First-principles data

When a defect pair of aluminum replacing silicon and hydrogen in an interstitial position in β-trisilicon tetranitride (net magnetization 0 μB (q = 0), 1 μB (q = -1), metastable geometry for q = 0) is calculated with DD-r2SCAN (remark: a lower electronic state was found; one charge is never the lowest (negative U); one vibration describes it poorly; such values missed their lab check), the Huang–Rhys factor on the q = 0 potential energy surface, starting from the q = -1 structure is 15, the ħω_eff, charge state q = 0, along the 0/-1 configuration coordinate is 338 meV and the ħω_eff, charge state q = -1, along the 0/-1 configuration coordinate is 61 meV.
When zinc replacing zirconium in monoclinic zirconium(IV) oxide (P2_1/c) (M_tot = 0 μ_B at q = 0, M_tot = 1 μ_B at q = -1) is calculated with DD-r2SCAN (remark: one charge is never the lowest (negative U); one vibration describes it poorly; from an extrapolated curve; such values missed their lab check), the Huang–Rhys factor on the q = 0 potential energy surface, starting from the q = -1 structure is 47.
When a defect pair of phosphorus replacing carbon and interstitial carbon in 4H-carborundum (P6_3mc) (C(h) site, total magnetization 0 μ_B (q = +1) and 1 μ_B (q = 0)) is calculated with HISS (remark: may be a broken-symmetry spin state; it has rearranged away from the named sites; one vibration describes it poorly; such values missed their lab check), the Huang–Rhys factor on the q = +1 potential energy surface, starting from the q = 0 structure is 33, the ħω_eff, charge state q = +1, along the +1/0 configuration coordinate is 44 meV, the Huang–Rhys factor on the q = 0 potential energy surface, starting from the q = +1 structure is 10, the ħω_eff, charge state q = 0, along the +1/0 configuration coordinate is 55 meV and the full width at half maximum of the emission band at 0 K for hole capture at charge 0 is 0.35 eV.
We ran DD-r2SCAN on a defect pair of selenium replacing arsenic and an arsenic vacancy defect in gallium monoarsenide (M_tot = 0 μ_B at q = +2, M_tot = 1 μ_B at q = +1) (remark: one charge is never the lowest (negative U); the pair isn't bound at some charges; one vibration describes it poorly; such values missed their lab check) and found that its Huang–Rhys factor on the q = +2 potential energy surface, starting from the q = +1 structure is 47, its ħω_eff, charge state q = +2, along the +2/+1 configuration coordinate is 12 meV, its Huang–Rhys factor on the q = +1 potential energy surface, starting from the q = +2 structure is 35 and its ħω_eff, charge state q = +1, along the +2/+1 configuration coordinate is 15 meV.
When a vacancy of O next to interstitial H in alpha-quartz SiO2 (P3221) (net spin 0 μB at charge +1 and 1 μB at charge 0) is calculated with DD-r2SCAN (remark: one charge is never the lowest (negative U); one vibration describes it poorly; such values missed their lab check), the Huang–Rhys factor on the q = +1 potential energy surface, starting from the q = 0 structure is 86, the ħω_eff, charge state q = +1, along the +1/0 configuration coordinate is 34 meV, the ħω_eff, charge state q = 0, along the +1/0 configuration coordinate is 17 meV and the full width at half maximum of the emission band at 0 K for hole capture at charge 0 is 0.54 eV.
When phosphorus replacing nitrogen in aluminium nitride (M_tot = 0 μ_B at q = +4, M_tot = 1 μ_B at q = +3) is calculated with HSE (remark: it has rearranged away from the named sites; the same atoms are lower as another defect; a lower electronic state was found; an unsure charge correction; one vibration describes it poorly; such values missed their lab check), the Huang–Rhys factor on the q = +4 potential energy surface, starting from the q = +3 structure is 25, the ħω_eff, charge state q = +4, along the +4/+3 configuration coordinate is 49 meV, the Huang–Rhys factor on the q = +3 potential energy surface, starting from the q = +4 structure is 67, the ħω_eff, charge state q = +3, along the +4/+3 configuration coordinate is 37 meV and the emission bandwidth at 0 K for electron capture by a center of charge +4 is 0.54 eV.
We ran DD-r2SCAN on germanium replacing lanthanum in A-type lanthanum sesquioxide (net magnetization 1 μB (q = 0), 0 μB (q = -1), metastable geometry for q = -1) (remark: one charge is never the lowest (negative U); one vibration describes it poorly; such values missed their lab check) and found that its Huang–Rhys factor on the q = 0 potential energy surface, starting from the q = -1 structure is 45, its ħω_eff, charge state q = 0, along the 0/-1 configuration coordinate is 37 meV, its Huang–Rhys factor on the q = -1 potential energy surface, starting from the q = 0 structure is 73, its ħω_eff, charge state q = -1, along the 0/-1 configuration coordinate is 22 meV and its emission bandwidth at 0 K for electron capture by a center of charge 0 is 0.48 eV.
When a selenium-on-zinc antisite defect in zinc monoselenide (M_tot = 0 μ_B at q = 0, M_tot = 1 μ_B at q = -1) is calculated with HSE (remark: one vibration describes it poorly; from an extrapolated curve; such values missed their lab check), the Huang–Rhys factor on the q = -1 potential energy surface, starting from the q = 0 structure is 100.
When a defect pair of tin replacing indium and interstitial oxygen in indium gallium zinc oxide (P2/m) (cation-ordered model, 6-fold O-coordinated In site, mean neighbour distance 2.19 Å, spin moment 1 μB at charge 0 and 0 μB at charge -1) is calculated with HISS (remark: one charge is never the lowest (negative U); it has rearranged away from the named sites; the pair isn't bound at some charges; one vibration describes it poorly; such values missed their lab check), the Huang–Rhys factor on the q = 0 potential energy surface, starting from the q = -1 structure is 37, the ħω_eff, charge state q = 0, along the 0/-1 configuration coordinate is 25 meV, the Huang–Rhys factor on the q = -1 potential energy surface, starting from the q = 0 structure is 57 and the ħω_eff, charge state q = -1, along the 0/-1 configuration coordinate is 37 meV.
When a defect pair of silicon replacing hafnium and hydrogen in an interstitial position in monoclinic hafnium(IV) oxide (M_tot = 0 μ_B at q = +1, M_tot = 1 μ_B at q = 0) is calculated with HSE (remark: one charge is never the lowest (negative U); one vibration describes it poorly; from an extrapolated curve; such values missed their lab check), the Huang–Rhys factor on the q = 0 potential energy surface, starting from the q = +1 structure is 70.